Computed values

PbTeO₃ (space group P4₁) by r2SCAN meta-GGA => upper limit of the energy barrier to polarisation reversal 234 meV atom⁻¹, potential-well depth of the polar phase (upper limit) 111 meV atom⁻¹, intrinsic coercive field Ec (upper bound) 51.0 MV/cm, energy of the nonpolar reference structure relative to the polar phase 234 meV atom⁻¹
Ca4OCl6 (space group P63mc) by r2SCAN meta-GGA => upper limit of the energy barrier to polarisation reversal 169 meV atom⁻¹, potential-well depth of the polar phase (upper limit) 169 meV atom⁻¹, intrinsic coercive field Ec (upper bound) 296 MV/cm, energy of the nonpolar reference structure relative to the polar phase 169 meV atom⁻¹
KZnPO₄ (space group Pna2₁) by r2SCAN meta-GGA => upper limit of the energy barrier to polarisation reversal 66.6 meV atom⁻¹, potential-well depth of the polar phase (upper limit) 16.6 meV atom⁻¹, energy of the nonpolar reference structure relative to the polar phase 16.6 meV atom⁻¹
Ag₂SiS₃ (space group Cmc2₁) by r2SCAN meta-GGA => upper limit of the energy barrier to polarisation reversal 150 meV atom⁻¹, potential-well depth of the polar phase (upper limit) 150 meV atom⁻¹, intrinsic coercive field Ec (upper bound) 34.7 MV/cm, energy of the nonpolar reference structure relative to the polar phase 150 meV atom⁻¹